First-principles data

When the gas-phase ligand exchange Rh(CH2CHCH2)(CO)2 + BH3 → RhH(CO)2 + BH2CH2CHCH2 is calculated with r2SCAN-D4//ωB97X-D3(BJ) (remark: not checked against measurements), the singlet TS enthalpy at 298 K with respect to the isolated reactants (step 1 of 2) is -25.7 kJ mol⁻¹.